Simulation summary

DFT (r2SCAN) gives Ta₂YSi₂ (space group I4/mmm) a Vzz at the Y nucleus of -6.98 ×10²¹ V/m², an EFG asymmetry parameter η at the Y site of 0.00, a Vzz at the Ta nucleus of 9.76 ×10²¹ V/m², an EFG asymmetry parameter η at the Ta site of 0.00, a magnitude of e²qQ/h at the Ta site of 748 MHz and a max. NQR freq. (Ta) of 160 MHz.
DFT (r2SCAN) gives CoCr₄V₅ (space group P4/mmm) a Vzz at the Co nucleus of -1.90 ×10²¹ V/m², an EFG asymmetry parameter η at the Co site of 0.00, a magnitude of e²qQ/h at the Co site of 19.3 MHz and a max. NQR freq. (Co) of 4.13 MHz.
DFT (r2SCAN) gives Sn₃PtRh₄La₂ (space group P4̄m2) a Vzz at the La nucleus of 4.21 ×10²¹ V/m², an EFG asymmetry parameter η at the La site of 0.18, a magnitude of e²qQ/h at the La site of 20.9 MHz and a max. NQR freq. (La) of 4.47 MHz.
DFT (r2SCAN) predicts that Al₆PdY₂Si₄ (space group R3̄m) has a Vzz at the Y nucleus of 0.25 ×10²¹ V/m² and an EFG asymmetry parameter η at the Y site of 0.00.